Simulation summary

Within transition-state theory on HSE06-D3(BJ)//r2SCAN+rVV10, the reaction C-H* + RuO4 → C-(RuO4·H)* at a full inhibitor layer of (dimethylamino)dimethyl(octyl)silane (bound by SiMe2(nOct)(NMe2) + H* → SiC10H23* + C2H7N; 0.7 per nm²) on methylated amorphous SiO2 (a model of SiOCH), with 2.8 Si-CH3 and 1.4 OH per nm² (1.45 nm² cell, gas at 10 Pa) (remark: not checked against measurements; an unconfirmed saddle; one patch of a glass that a learned potential made; the slab may have a lower form; with estimated vibrations) is found to have a log10 of the forward rate constant from the adsorbed state (s⁻¹) at 250 °C of 1.8.
Within TASK on r2SCAN geometries, As-doped Si (Fd-3m, 3.12 at.% substitutional As, 1.5×10²¹ cm⁻³) (periodic charge-neutral doping, pristine r2SCAN lattice constants, SOC not included) (remark: not checked against measurements) is found to have a number of delocalised electrons contributed per dopant of 1.
Within binary-encounter-Bethe (BEB) theory on Hartree-Fock orbitals with an ωB97M-V threshold, gaseous c-C4H7F (name: fluorocyclobutane) (remark: not checked against measurements) is found to have an energy of the electron-impact ionisation cross-section maximum of 84 eV.
the bond scission of adsorbed CH2N that gives HCN* and H* on molybdenum (111) was studied in rev-vdW-DF2 (remark: not checked against measurements), where its reaction energy for separately adsorbed reactants and products equals -0.44 eV.
B on Hf's site in monoclinic HfO2 in P21/c (in its lowest form at each charge) was studied in r2SCAN meta-GGA (remark: the supercell may bias an open shell's anisotropy; not checked against measurements), where its lowest principal value of the force dipole tensor at defect charge q = 0 (positive when it dilates the crystal) equals -2.1 eV, its intermediate eigenvalue of the elastic dipole tensor in charge state 0 (positive for lattice expansion) equals 2.9 eV and its maximum eigenvalue of the elastic dipole tensor Pij for q = 0 (positive = expansive) equals 4.3 eV.
Within ωB97M-V/C-PCM//B3LYP-D4, the process H2O2 + Zr(OH)3(NHZrF3) → ZrF3(OOH) + Zr(OH)3(NH2) in the aqueous phase (undissociated solutes at 1 mol L⁻¹ in pure water, no explicit solvent molecules) (remark: checked against only a few measurements) is found to have a reaction free energy at 25 °C of -50.0 kJ/mol.
the gas-phase protolysis Ni(CH2CHCH2)Cp + CH3OH → Ni(CH3O)Cp + CH3CHCH2 was studied in ωB97X-D3(BJ) (remark: spin-contaminated), where its activation entropy ΔS‡ at 298 K and 1 bar for the singlet pathway from isolated reactants equals -157.9 J/(mol K) and its change in zero-point energy on going from the free reactants to the singlet transition state equals -9.9 kJ/mol.
Li/Si co-substituted wurtzite GaN with cation-site fractions of 12.5% Li and 25% Si (zero external stress, random alloy modelled by one Ga30Si12Li6N48 SQS, no domain walls) was studied in r2SCAN+rVV10 (remark: not checked against measurements), where its elastic constant C11 equals 341 GPa, its elastic constant C12 equals 120 GPa, its elastic constant C13 equals 90 GPa, its elastic constant C33 equals 376 GPa and its elastic constant C44 equals 96 GPa.
monoclinic HfO2 of space group P21/c doped with La (6.25% of cation sites) and Al (6.25% of cation sites), compensated by vacancies on 3.12% of O sites (fully relaxed, single Hf28La2Al2O62 SQS) was studied in r2SCAN+rVV10, where its theoretical density equals 9.527 g/cc and its effective polar phonon wavenumber equals 298 1/cm.
Within r2SCAN+rVV10//rev-vdW-DF2, the CH overlayer on NiSi(010) (mixed Ni/Si termination, b < a < c) (A = 1.16 nm²) (remark: not checked against measurements) is found to have an integral formation energy per adsorbate at 0.9 nm⁻², CH4(g)/H2(g) references of 0.86 eV, an integral formation energy per adsorbate at 3.5 nm⁻², CH4(g)/H2(g) references of 0.82 eV, an integral formation energy per adsorbate at 5.2 nm⁻², CH4(g)/H2(g) references of 1.00 eV and an integral formation energy per adsorbate at 6.9 nm⁻², CH4(g)/H2(g) references of 1.16 eV.
Within LAK on r2SCAN geometries, a Ga atom (bonded to 5 O at 1.90 to 2.00 Å) in Ga2O3 in the amorphous phase (no defects, quench #3) (remark: such values missed their lab check; a learned potential made the glass) is found to have a ⁷¹Ga quadrupolar coupling constant C_Q of 13.3 MHz.
Within r2SCAN (VASP), Bi substituting for Au at an intrinsic stacking fault (ISF) on (111) in cubic Au (gold) in Fm-3m (remark: this method missed its lab check) is found to have a change in fault energy per 1% of sites, estimated for a dilute random solid solution of -4.7 mJ/m².